Within ωB97X-D3(BJ), gas-phase ligand exchange between ZnCl$_2$ and Al(CH$_3$)$_3$ to form Zn(CH$_3$)Cl and Al(CH$_3$)$_2$Cl is found to have a ΔS$_{rxn}$ at 298 K and 1 bar of 11.7 J/(mol K) and a zero-point energy correction to the reaction enthalpy of 2.6 kJ mol⁻¹. the gas-phase silylation Ta((CH3)3CN)(N(CH3)2)3 + SiH4 → Ta((CH3)3CN)(N(CH3)2)2(SiH3) + HN(CH3)2 was studied in ωB97X-D3(BJ), where its ΔS$_{rxn}$ at 298 K and 1 bar equals 55.6 J/(mol K) and its zero-point energy correction to the reaction enthalpy equals 10.3 kJ mol⁻¹.